1. AgF (P63/mmc): DFT (r2SCAN) (remark: without LO-TO splitting) highest zone-center phonon frequency 342 cm-1